Simulation summary

compound & case & theory & remark & result \\
\hline
pyridine adsorbed on bare Al(111) & coverage 0.91 per nm², intact & r2SCAN+rVV10 & - & ΔWF on adsorption -1.38 eV \\
ring-C6 adsorbed on Al-terminated θ-CuAl2(001) & ring-C6: a ring of bare carbon atoms & rev-vdW-DF2 & the surface itself rearranges & work-function difference between the surface with and without the adsorbate, one adsorbate per 1.46 nm² 0.16 eV; largest harmonic frequency of the adsorbed species 1175 cm⁻¹ \\
F atom adsorbed on the clean Ti(0001) surface & θ = 0.84 nm⁻² & r2SCAN+rVV10 & the slab's magnetism is unchecked; the slab's magnetism is probably much exaggerated & ΔWF on adsorption -0.03 eV; adsorbate spin magnetic moment from Hirshfeld partitioning (absolute value) 0.07 μB \\
Si2H6(ads) on clean Ru(0001) & coverage 0.99 per nm², reacted: split into Si2H2 (on Ru) and 4 × H (on Ru), 4 Si-H bonds opened & r2SCAN+rVV10 & - & ΔWF on adsorption -0.39 eV \\